Simulation summary

* Ni4CuIn (space group F-43m): MACE-MPA-0 (machine-learned potential) E_form 0.03 eV per atom
* Fe5InAl4 (space group P4/mmm): MACE-MPA-0 (machine-learned potential) E_form -0.18 eV per atom
* B2CO (space group I-42d): DFT-r2SCAN E_form -1.00 eV per atom
* HfZr4C4O (space group I4/mmm): DFT-r2SCAN E_form -1.43 eV per atom
* TiNb5Ir2 (space group P-4m2): SevenNet-l3i5 (machine-learned potential) E_form -0.44 eV per atom
* InAg2SnBi (space group C2/m): DFT-HSE06 E_form 0.06 eV per atom
* CaIn2BaCl6 (space group R3): MS2 (remark: doubtful: it includes the strain energy of another functional's geometry) E_form -1.85 eV per atom
* perovskite-type SmRh3B: DFT-r2SCAN E_form -0.60 eV per atom